gaseous ScMe2, name: dimethylscandium / ωB97X-D3(BJ) / Hirshfeld charge on the Sc atom 0.56 e / Hirshfeld charge on each methyl ligand -0.28 e / Hirshfeld spin population on the Sc atom 0.95 / Hirshfeld spin population on each methyl ligand 0.02
gaseous ScCl2(SH)⁺, doublet, cation of: dichloro(sulfanyl)scandium / ωB97X-D3(BJ) / Hirshfeld charge on the Sc atom 0.84 e / Hirshfeld charge on each Cl atom -0.12 e / Hirshfeld charge on the sulfanyl ligand 0.40 e / Hirshfeld spin population on the Sc atom 0.02 / Hirshfeld spin population on each Cl atom 0.02 / Hirshfeld spin population on the sulfanyl ligand 0.94
gaseous ScO(OH), name: hydroxooxoscandium / ωB97X-D3(BJ) / Hirshfeld charge on the Sc atom 0.91 e / Hirshfeld charge on the lone O on the central Sc -0.59 e / Hirshfeld charge on the hydroxo ligand -0.32 e
gaseous ScCl2⁺, singlet, cation of: scandium dichloride / ωB97X-D3(BJ) / Hirshfeld charge on the Sc atom 1.15 e / Hirshfeld charge on each Cl atom -0.07 e